We ran PBE on the hafnium titanium tin sulfide HfTi2SnS8 in #12 and found that its average volume per atom is 22.1 Å³ per atom.